DFT results

r2SCAN gives monoclinic Na2CN2 (C2/m, no. 12) a frequency of the strongest Raman-active phonon of 142 cm^-1, a percentage of the total Raman spectral area in the strongest line of 30, a scattering efficiency of the strongest Raman line of 100 ×10⁻⁹ per cm per sr, a summed Raman efficiency ΣS_i (all peaks) of 340 ×10⁻⁹ per cm per sr and an orientationally averaged clamped-ion permittivity of 2.64.